TiO2(B) [C2/m], +2.4% biaxial strain in the (001) plane, other dimensions held / Buckingham (force field) / strain energy: 16.96 meV atom⁻¹ / average in-plane stress (tensile positive): 8.820 GPa
InCu₃O₂ [R3̄m], (0001) biaxial strain, ε = -1.6% / PET-OMAD-S (machine-learned potential) / strain energy: 1.477 meV atom⁻¹ / average in-plane stress (tensile positive): -1.009 GPa
KBa4Sb3O [I4/mcm], -2.25% biaxial strain in the (010) plane / r²SCAN / strain energy: 6.608 meV atom⁻¹ / average in-plane stress (tensile positive): -1.329 GPa
KLuS₂ [R3̄m], (101̄0) biaxial strain, ε = +1.5% / r²SCAN / strain energy: 3.496 meV atom⁻¹ / average in-plane stress (tensile positive): 1.478 GPa
h-BN [P6₃/mmc], +0.8% strain applied along the [11̄00] axis / rev-vdW-DF2 / strain energy: 1.426 meV atom⁻¹ / uniaxial normal stress (compression negative): 6.602 GPa
Ga3AlO6 [Cm], -2.25% biaxial strain in the (010) plane / PET-OMAD-S (machine-learned potential) / strain energy: 12.08 meV atom⁻¹ / average in-plane stress (tensile positive): -8.399 GPa
GaAl₅Sb₃As₃ [Pm], +1% strain applied along the [001] axis / PBEsol / strain energy: 0.824 meV atom⁻¹ / uniaxial normal stress (compression negative): 1.042 GPa
Ge3SiO8 [P2], +1.5% uniaxial strain along [100] / CHGNet 0.3.0 (machine-learned potential) / strain energy: 1.506 meV atom⁻¹ / uniaxial normal stress (compression negative): 3.571 GPa
cubic BaSnO₃, +0.75% strain applied along the [110] axis / PET-OMat-S (machine-learned potential) / strain energy: 0.538 meV atom⁻¹ / uniaxial normal stress (compression negative): 1.577 GPa
In3Ga2P5 [I-4m2], -1.2% uniaxial strain along [100] / PET-MAD-S 1.6 (machine-learned potential) / strain energy: 1.089 meV atom⁻¹ / uniaxial normal stress (compression negative): -1.252 GPa
Zr₃Nb₃SnSb [R3], under +1.12% shear between [11̄00] and [0001] / PET-OMat-S (machine-learned potential) / strain energy: 0.312 meV atom⁻¹ / stress in shear: 0.447 GPa
W2MoTe2SSe3, sheet, -0.75% biaxial strain in its plane / CHGNet 0.3.0+D3(BJ) (machine-learned potential) / strain energy: 1.020 meV atom⁻¹ / avg. in-plane σ2D (tension > 0): -0.724 N/m